DFT results

1. Au₂SiP₂ [Cmcm, no. 63]: DFT-r2SCAN length of lattice vector a 3.161 Å, unit cell dimension b 11.24 Å, c-axis length 11.11 Å, crystal density 8.150 g/cm³, average nearest-neighbor distance 2.292 Å, shortest bond length from P to its first coordination sphere 2.156 Å
2. Fe2CoPd [P4/mmm]: vdW-DF-cx calculated energy band gap 0.00 eV
3. Ga₃AsP₂ [Imm2, no. 44]: DFT-PBE mean atomic volume 22.3 Å³ per atom
4. Hf₂Zr₃In [P6̄m2, no. 187]: DFT-PBEsol crystal density 9.285 g/cm³, average nearest-neighbor distance 3.105 Å, length of lattice vector a 3.190 Å, c-axis length 15.12 Å, ⟨d⟩ from the In site to its 12 NNs 3.168 Å
5. SnSSe [Cm, no. 8], +0.8% (001) biaxial strain: PET-OMat-S+D3(BJ) (machine-learned potential) strain energy 1.174 meV atom⁻¹, direction-averaged in-plane stress σip (positive for tension) 0.858 GPa
6. ordered BiSbS₁.₅Se₁.₅ [R3m, no. 160], at p = 1 GPa: HSE03 calculated energy band gap 0.51 eV
7. ordered AlP₀.₅Sb₀.₅ [P3m1, no. 156], at the lattice parameters of Al₂AsSb: DFT-r2SCAN lowest zone-center optical phonon frequency (negative if imaginary) 81.44 cm⁻¹
8. ordered W₀.₇₅Mo₀.₂₅S₀.₇₅Se₁.₂₅ [Cm, no. 8], +0.8% (100) biaxial strain: PBE+D3(BJ) longest S–X distance (X = first-shell neighbor) 2.424 Å, ε⊥ (normal to the (100) plane) -0.295 %